Simulation summary

## Hg1 I1 N1 O3 (space group Pnma, orthorhombic)
HSEsol results
theoretical lowest direct bandgap: 3.497 eV

## C1 Si1 V3 (space group Cmcm, orthorhombic), N(C) center, 1/6 substitution
r2SCAN results
a-axis lattice constant: 3.038 Å
length of lattice vector b: 9.714 Å
cell length c: 7.739 Å
average bond length at the dopant site (6 nearest neighbors): 2.008 Å
change in average atomic volume: -0.335 %

## Ba1 In1 Rh2(10-10) surface (space group R-3m, rhombohedral), t_film = 6.7 Å
PBEsol results
density of electronic states g(E) within roughly 0.2 eV on either side of the Fermi level: 0.948 states/eV per atom

## Fe1 Pt3 (space group P4/mmm, tetragonal), Mg(Pt) center (site 2 of 2), 1/24 substitution
PBEsol+DMFT results
largest persistent d-electron local moment in the paramagnet: 2.887 μ_B
instantaneous d-shell moment (maximum over sites): 3.030 μ_B

## Fe3 Mn5 (space group Cmmm, orthorhombic), V(Fe)^{×} center (next to 4 Fe and 8 Mn), 32-atom simulation cell, Mn-rich chemical potentials
r²SCAN+rVV10 results
remark: doubtful: it includes the strain energy of another functional's geometry
E_form: 2.1 eV

## Ir1 Pd1 Si2 (space group Pmc21, orthorhombic)
PBEsol results
formation energy from the elements: -0.7 eV atom⁻¹

## Ag1 Ca2 In1(100) surface (space group Pmma, orthorhombic), t_film = 10.5 Å
HSE06 results
work function Φ: 3.1 eV

## Al1 As1 In1 Sb1(11-20) surface (space group P3m1, trigonal), t_film = 10.8 Å
LDA results
theoretical lowest direct bandgap: 0.852 eV

## As4 La3 Sc1 Te4 (space group Pm, monoclinic)
MACE-MPA-0 (machine-learned potential) results
polycrystalline transverse sound velocity: 2.180 km/s
θD from the mean sound velocity: 239.4 K

## Mo2 Rh1 V3(101) surface (space group P4/mmm, tetragonal), t_film = 11.5 Å
PBEsol results
work function Φ: 3.8 eV

## FeCoSi (space group P-62m), (10-10) surface, 5.1 Å film
r²SCAN+SOC results
remark: doubtful
work function Φ: 4.4 eV

## NbAgIn2 (space group P4/mmm)
optB88-vdW results
density of electronic states g(E) within roughly 0.4 eV on either side of the Fermi level: 0.407 states/eV per atom

## Cd4 Se5 Sn1 (space group I4/mmm, tetragonal)
PET-OMat-S (machine-learned potential) results
V/N: 25 Å3/atom

## Mo1 Te8 Ti1 W2 (space group P1, triclinic), Bi(Mo) center, 1/4 substitution
PET-OMAD-S (machine-learned potential) results
remark: doubtful: it includes the strain energy of another functional's geometry
substitutional energy: 2.1 eV

## L12 MnNi3 (space group Pm-3m, cubic), Si(Ni) center, 1/24 substitution
PBEsol results
remark: doubtful
substitutional energy: -1.6 eV

## Ca4 Co4 Ge1 N2 Si1 (space group C2/m, monoclinic)
PBEsol results
V/N: 16 Å3/atom

## As1 Pd1 Y1 (space group Pnma, orthorhombic)
PBEsol results
VRH shear modulus G: 61.20 GPa
E_Hill: 157.3 GPa
Poisson's ratio (Voigt–Reuss–Hill average): 0.285
longitudinal wave velocity of the polycrystalline aggregate: 5.028 km/s
polycrystalline transverse sound velocity: 2.758 km/s
θD from the mean sound velocity: 345.6 K

## wurtzite-stannite Cu2HgSiS4, Ga(Hg) center, 1/4 substitution
PBEsol results
substitutional energy: 0.0 eV

## Bi1 Li4 Sb3 Sr4 (space group I4mm, tetragonal)
PBEsol results
remark: doubtful
total (electronic + ionic) dielectric constant: 19

## Al2 Ni3 Zn1(110) surface (space group P4/mmm, tetragonal), t_film = 6.1 Å
r2SCAN results
surface energy per unit area: 1.7 J/m^2

## C2 Hf2 Si1 Zr2 (space group Cmcm, orthorhombic)
PBEsol results
formation energy from the elements: -0.9 eV atom⁻¹

## Sc2HfS4 (space group Cmmm), neutral Sc vacancy, 28-atom cell, from the pure elements
HSE06 results
remark: doubtful: it includes the strain energy of another functional's geometry
E_form: 2.0 eV

## F12 Ni1 Ta2 (space group P-1, triclinic), sheet, 2-layer-thick film
r2SCAN results
highest spin moment of any atom: 1.776 μ_B

## Ti3S5Te (space group P3m1), Sb substituting for Te, 1 in 4
MACE-MPA-0 (machine-learned potential) results
remark: doubtful: it includes the strain energy of another functional's geometry
substitutional energy: 0.7 eV

## Ge5Si (space group P21/m), (100) surface, 13.8 Å film, hydrogen-capped
optB88-vdW results
theoretical energy gap: 0.8 eV

## Pt1 Rh8(100) surface (space group I4/mmm, tetragonal), t_film = 8.1 Å
r2SCAN results
density of electronic states g(E) within roughly 0.2 eV on either side of the Fermi level: 1.629 states/eV per atom

## CaLaS2 (space group P4/mmm), (110) surface, 14.3 Å film
r2SCAN results
mean NN distance: 2.848 Å
distance between the top and bottom atomic planes of the slab: 11.88 Å
shortest interatomic distance d_min: 2.773 Å

## Ba2 N3 P1 Ti2 (space group Imma, orthorhombic)
PBEsol results
V/N: 18 Å3/atom

## Cd2STe (space group Pmc21), (010) surface, 22.5 Å film
PBEsol results
IP: 5.2 eV

## Hg1 Mg2 Te4 Zn1 (space group Pm, monoclinic)
DD-RSH-CAM results
theoretical energy gap: 2.2 eV

## Ge2Si5C (space group Cm), B substituting for Si (site 4 of 5), 1 in 30
r²SCAN+D3(BJ)-ATM+SOC results
density of electronic states g(E) within roughly 0.4 eV on either side of the Fermi level: 0.093 states/eV per atom

## As2 Hf1 Sb2 Zr3 (space group P3m1, trigonal), Zn(As) center (next to 6 Zr), 1/8 substitution
PBEsol results
density of electronic states g(E) within roughly 0.4 eV on either side of the Fermi level: 0.421 states/eV per atom